Computed values

According to r2SCAN, ZrTiSi2O8 (C222) has a minimum optical phonon frequency ω$_{min}$ at the Γ point (imaginary modes negative) of 122.7 cm-1, a direction-averaged lattice contribution to the thermal conductivity at 300 K of 5.509 W/(m·K) and a directionally averaged lattice thermal conductivity at 300 K without isotope scattering of 5.523 W/(m·K).
At the r2SCAN level, K$_{3}$EuBi$_{2}$S$_{6}$ (C2/m) shows a minimum optical phonon frequency ω$_{min}$ at the Γ point (imaginary modes negative) of 43.84 cm-1.
At the r2SCAN level, AlGa$_{3}$P$_{3}$Sb (P3m1) shows a minimum optical phonon frequency ω$_{min}$ at the Γ point (imaginary modes negative) of 46.39 cm-1, a direction-averaged lattice contribution to the thermal conductivity at 300 K of 24.96 W/(m·K), a 300 K lattice thermal conductivity (LTC) transverse to the c axis of 30.61 W/(m·K) and a directionally averaged lattice thermal conductivity at 300 K without isotope scattering of 25.58 W/(m·K).
At the rVV10 level, SnH$_{4}$ (C2/c) (at 2 GPa) shows a minimum optical phonon frequency ω$_{min}$ at the Γ point (imaginary modes negative) of 40.93 cm-1.
According to r2SCAN, Ta$_{2}$MoPt (Fm$\bar{3}$m) has a minimum optical phonon frequency ω$_{min}$ at the Γ point (imaginary modes negative) of 113.9 cm-1.
At the HISS level, HfZn$_{5}$ (Cmmm) shows a minimum optical phonon frequency ω$_{min}$ at the Γ point (imaginary modes negative) of 93.71 cm-1.
According to r²SCAN+D3(BJ), AgCN (P6mm) (remark: doubtful: it relaxed to a cell whose proportions differ from the given one's by over 8%) has a minimum optical phonon frequency ω$_{min}$ at the Γ point (imaginary modes negative) of 153.7 cm-1.
At the GFN1-xTB (tight binding) level, skippenite (Bi$_{2}$Se$_{2}$Te) (R$\bar{3}$m) (+0.75% biaxial strain in the (0001) plane) shows a minimum optical phonon frequency ω$_{min}$ at the Γ point (imaginary modes negative) of 50.84 cm-1.
At the PBEsol level, TaVIr$_{6}$Al$_{4}$ (I4/mmm) (+1.2% uniaxial strain along [001]) shows a minimum optical phonon frequency ω$_{min}$ at the Γ point (imaginary modes negative) of 87.58 cm-1.
At the vdW-DF3-opt2 level, RuPt (P4/mmm) (+3.6% shear strain between [100] and [001]) shows a minimum optical phonon frequency ω$_{min}$ at the Γ point (imaginary modes negative) of 149.7 cm-1.
According to GFN1-xTB (tight binding), Al$_{3}$Ga$_{2}$PAs$_{4}$ (Imm2) (at 0.5 GPa) has a minimum optical phonon frequency ω$_{min}$ at the Γ point (imaginary modes negative) of 54.01 cm-1.
According to PBEsol, ordered GaP$_{0.6}$As$_{0.4}$ (I$\bar{4}$m2) has a minimum optical phonon frequency ω$_{min}$ at the Γ point (imaginary modes negative) of 63.72 cm-1, a direction-averaged lattice contribution to the thermal conductivity at 300 K of 33.09 W/(m·K), a 300 K lattice thermal conductivity (LTC) transverse to the c axis of 37.50 W/(m·K) and a directionally averaged lattice thermal conductivity at 300 K without isotope scattering of 33.91 W/(m·K).